DFT results

MgSc2Zr (P4/mmm) was studied in DFT (PBEsol) (remark: without LO-TO splitting), where its highest Γ-point phonon frequency equals 242 cm⁻¹.
Within HSE06 hybrid DFT, antiperovskite AlTi3C (uniaxial strain ∥ [110]: +0.75%) (remark: without LO-TO splitting) is found to have a highest Γ-point phonon frequency of 721 cm⁻¹.
Within r2SCAN meta-GGA, Ag3TaSSe3 (R3m) (remark: without LO-TO splitting) is found to have a highest Γ-point phonon frequency of 384 cm⁻¹.
Within PET-OMat-S (machine-learned potential), BaPt4O8 (R-3m) (remark: without LO-TO splitting) is found to have a highest Γ-point phonon frequency of 518 cm⁻¹.
Within PET-OMAD-S (machine-learned potential), Zn2Ge2Bi3As (C2, no. 5) (lattice fixed to that of Zn2Sn2Bi3As) (remark: without LO-TO splitting) is found to have a highest Γ-point phonon frequency of 200 cm⁻¹.
Within HSE06 hybrid DFT, AlSr3O (Pm-3m, no. 221) (remark: without LO-TO splitting) is found to have a highest Γ-point phonon frequency of 230 cm⁻¹.
Within vdW-DF, Zn2AuTi (F-43m, no. 216) (remark: without LO-TO splitting) is found to have a highest Γ-point phonon frequency of 212 cm⁻¹.
Within MACE-MPA-0 (machine-learned potential), Mo3W4 (R-3m, no. 166) (remark: without LO-TO splitting) is found to have a highest Γ-point phonon frequency of 232 cm⁻¹.
Within optB88-vdW, HfSeH2 (R-3m, no. 166) (remark: without LO-TO splitting) is found to have a highest Γ-point phonon frequency of 1327 cm⁻¹.
Ti2Rh4Ni2B (I4/mmm) was studied in DFT (PBEsol) (remark: without LO-TO splitting), where its highest Γ-point phonon frequency equals 681 cm⁻¹.
Mg2NaCsP2 (P4mm, no. 99) was studied in PET-OMat-S (machine-learned potential) (remark: without LO-TO splitting), where its highest Γ-point phonon frequency equals 337 cm⁻¹.
HgCd3STe3 (Amm2) was studied in DFT (PBEsol) (remark: without LO-TO splitting), where its highest Γ-point phonon frequency equals 246 cm⁻¹.
GaInCu2Te4 (I-4, no. 82) ((110)-plane biaxial strain: +0.75%) was studied in r2SCAN meta-GGA (remark: without LO-TO splitting), where its highest Γ-point phonon frequency equals 193 cm⁻¹.
Within HSE06 hybrid DFT, Ca3Sc2Os (P4/mmm) (remark: without LO-TO splitting) is found to have a highest Γ-point phonon frequency of 312 cm⁻¹.
Within r2SCAN meta-GGA, Sc3AgAs2Se2 (P-4m2, no. 115) (lattice fixed to that of AgAl3As2Se2) (remark: without LO-TO splitting) is found to have a highest Γ-point phonon frequency of 361 cm⁻¹.
KF2 (I4/mmm) was studied in DFT (PBEsol) (remark: without LO-TO splitting), where its highest Γ-point phonon frequency equals 431 cm⁻¹.